| compound | symmetry | theory | absorptive part of the interband relative permittivity at 0.5 eV | absorptive part of the interband relative permittivity at 0.75 eV | absorptive part of the interband relative permittivity at 1 eV | absorptive part of the interband relative permittivity at 1.25 eV | absorptive part of the interband relative permittivity at 1.5 eV | absorptive part of the interband relative permittivity at 2 eV |
|---|---|---|---|---|---|---|---|---|
| YNi8In3 | R3m, rhombohedral | r²SCAN | 118 | 58 | 57 | 39 | 28 | 15 |
| CaY3Pt4 | Pm, monoclinic | r²SCAN | 41 | 34 | 34 | 27 | 16 | 15 |